| crystal | symmetry | system | functional | result |
|---|---|---|---|---|
| As2Se3 | - | sheet, +1.6% uniaxial strain along a shortest lattice vector, other dimensions held | DFT-PBEsol | lowest optical-branch frequency at the BZ center (negative for an imaginary mode) 22.98 1/cm |
| Ba2AlNbO6 | Fm-3m | - | DFT-PBE | ε(0) 32.9 |